Computed values

La₃CuSn₂ [Pnma, orthorhombic] was studied in r2SCAN, where its states at the Fermi level per eV per atom of its element (La 5d) equals 0.63, its states at the Fermi level per eV per atom of its element (La 4f) equals 0.051, its states at the Fermi level per eV per atom of its element (Cu 3d) equals 0.057, its states at the Fermi level per eV per atom of its element (Sn 5s) equals 0.006 and its states at the Fermi level per eV per atom of its element (Sn 5p) equals 0.12.
VAu5 [Cmmm] was studied in r2SCAN, where its states at the Fermi level per eV per atom of its element (V 3d) equals 1.11 and its states at the Fermi level per eV per atom of its element (Au 5d) equals 0.078.
Sr₂Mg₅Zn₃ [Cmc2₁, orthorhombic] was studied in r2SCAN, where its states at the Fermi level per eV per atom of its element (Sr 4d) equals 1.13 and its states at the Fermi level per eV per atom of its element (Zn 3d) equals 0.005.
Within r2SCAN, Ta2Co5AlB2 [P4/mbm] is found to have a states at the Fermi level per eV per atom of its element (Ta 5d) of 0.76, a states at the Fermi level per eV per atom of its element (Co 3d) of 0.47, a states at the Fermi level per eV per atom of its element (Al 3p) of 0.12 and a states at the Fermi level per eV per atom of its element (B 2p) of 0.19.
Ba4Pt2I [R-3m] was studied in r2SCAN+rVV10, where its states at the Fermi level per eV per atom of its element (Ba 5d) equals 0.55, its states at the Fermi level per eV per atom of its element (Pt 5d) equals 0.032 and its states at the Fermi level per eV per atom of its element (I 5p) equals 0.042.
Within r2SCAN, DyWC₂ [Pnma, orthorhombic] is found to have a states at the Fermi level per eV per atom of its element (Dy 5d) of 0.27, a states at the Fermi level per eV per atom of its element (W 5d) of 0.48 and a states at the Fermi level per eV per atom of its element (C 2p) of 0.15.
Within r2SCAN, Ca₃Mg₂Au₄ [C2/m, monoclinic] is found to have a states at the Fermi level per eV per atom of its element (Ca 3d) of 0.46 and a states at the Fermi level per eV per atom of its element (Au 5d) of 0.040.
Ba₂AgZn₃In₄ [P-4m2, tetragonal] was studied in r2SCAN, where its states at the Fermi level per eV per atom of its element (Ba 5d) equals 0.65, its states at the Fermi level per eV per atom of its element (Ag 4d) equals 0.068, its states at the Fermi level per eV per atom of its element (Zn 3d) equals 0.010, its states at the Fermi level per eV per atom of its element (In 5s) equals 0.056 and its states at the Fermi level per eV per atom of its element (In 5p) equals 0.61.
Within r2SCAN+rVV10, Ba₂PtAs₂ [C2/m, monoclinic] is found to have a states at the Fermi level per eV per atom of its element (Ba 5d) of 0.21, a states at the Fermi level per eV per atom of its element (Pt 5d) of 0.50, a states at the Fermi level per eV per atom of its element (As 4s) of 0.013 and a states at the Fermi level per eV per atom of its element (As 4p) of 0.47.
Ba8Ag [I4/mmm] was studied in r2SCAN, where its states at the Fermi level per eV per atom of its element (Ba 5d) equals 0.70 and its states at the Fermi level per eV per atom of its element (Ag 4d) equals 0.016.
HfV₄In [F-43m, cubic] was studied in r2SCAN, where its states at the Fermi level per eV per atom of its element (Hf 5d) equals 0.89, its states at the Fermi level per eV per atom of its element (V 3d) equals 0.88, its states at the Fermi level per eV per atom of its element (In 5s) equals 0.016 and its states at the Fermi level per eV per atom of its element (In 5p) equals 0.20.
SnTaTe2 [P63/mmc] was studied in r2SCAN+rVV10, where its states at the Fermi level per eV per atom of its element (Sn 5s) equals 0.081, its states at the Fermi level per eV per atom of its element (Sn 5p) equals 0.38, its states at the Fermi level per eV per atom of its element (Ta 5d) equals 0.99, its states at the Fermi level per eV per atom of its element (Te 5s) equals 0.009 and its states at the Fermi level per eV per atom of its element (Te 5p) equals 0.15.
Y₄Mg₇Si₆ [C2/m, monoclinic] was studied in r2SCAN, where its states at the Fermi level per eV per atom of its element (Y 4d) equals 1.00 and its states at the Fermi level per eV per atom of its element (Si 3p) equals 0.18.
Hf4CoAuP2 [Pm] was studied in r2SCAN, where its states at the Fermi level per eV per atom of its element (Hf 5d) equals 0.50, its states at the Fermi level per eV per atom of its element (Co 3d) equals 0.48, its states at the Fermi level per eV per atom of its element (Au 5d) equals 0.072 and its states at the Fermi level per eV per atom of its element (P 3p) equals 0.070.
Within r2SCAN, Tb₄Zn₅Ge₆ [Cmc2₁, orthorhombic] is found to have a states at the Fermi level per eV per atom of its element (Tb 5d) of 0.38, a states at the Fermi level per eV per atom of its element (Zn 3d) of 0.007, a states at the Fermi level per eV per atom of its element (Ge 4s) of 0.019 and a states at the Fermi level per eV per atom of its element (Ge 4p) of 0.20.
PdPt₁₂Sn₃ [P4/mmm, tetragonal] was studied in r2SCAN, where its states at the Fermi level per eV per atom of its element (Pd 4d) equals 1.57, its states at the Fermi level per eV per atom of its element (Pt 5d) equals 0.91, its states at the Fermi level per eV per atom of its element (Sn 5s) equals 0.15 and its states at the Fermi level per eV per atom of its element (Sn 5p) equals 0.19.